[WC] CuTiGe in P63mc, (11-20) surface, 6.1 Å film (remark: doubtful: it includes the strain energy of another functional's geometry): surface formation energy = 1.94 J/m^2
[r2SCAN] Sr3GeO in Pnma, Se substituting for Ge, 1 in 8 (remark: doubtful: the moment doesn't fit the electron count, so bands are partly filled on this k-mesh): calculated largest energy gap near the Fermi level = 0.323 eV, calculated occupied-unoccupied gap = 0.000 eV
[r2SCAN] Ba2LaSbO6 in #12, point defect Bi_Sb, 1 out of 4: lattice parameter along the a axis = 10.60 Å, b lattice parameter = 6.122 Å, lattice parameter c = 6.183 Å, ⟨d_NN⟩ (dopant site, 6-fold coordination) = 2.094 Å, volumetric strain based on volume per atom = 1.366 %
[HSE06] In2GaAs3 in #146, point defect Hf_In (site 2 of 2), 1 out of 8 (remark: doubtful: it includes the strain energy of another functional's geometry): substitutional energy = 0.59 eV
[PBEsol+DMFT] C15 NbCo2 in #227, point defect Sb_Co, dopant: Sb, 6.25%: largest local d moment surviving at long times in the paramagnet = 0.262 μ_B, maximum instantaneous local moment of a d shell = 1.754 μ_B
[r²SCAN+SOC] Pd4Ag3 in #71: calculated E_gap = 0.00 eV
[HSE12s] AuAlS2 in #15, (001) slab, thickness t = 11.7 Å: E_vac − E_CBM = 3.72 eV
[r2SCAN] La3Se2S in P-3m1: lattice parameter along the a axis = 4.257 Å, lattice parameter c = 10.47 Å
[WC] RuAl2 in #139, (101) slab, thickness t = 14.6 Å (remark: doubtful: it includes the strain energy of another functional's geometry): surface formation energy = 2.42 J/m^2
[r2SCAN] VPd14Ga in #123, neutral point defect v_Pd (site 5 of 5), 32-site supercell: electronic density of states near the Fermi level (within about 0.4 eV) = 0.974 states/eV per atom
[PBEsol] Cd4HgS2Se3 in #160: mean atomic volume = 27.0 Å^3/atom
[rev-vdW-DF2] Pt2Ga2Al in P-3m1, (10-10) surface, 11.0 Å film (remark: doubtful: it includes the strain energy of another functional's geometry): surface formation energy = 1.60 J/m^2